When vacancy-mediated platinum diffusion in molybdenum disilicide (space group I4/mmm) (occupying the Si lattice site, associated with a missing Si atom) is calculated with PBEsol on r2SCAN geometries (remark: the same calculation in r2SCAN missed its lab check; may not be converged with the cell's size; an upper bound), the activation energy of diffusion at a fixed vacancy concentration is 0.62 eV.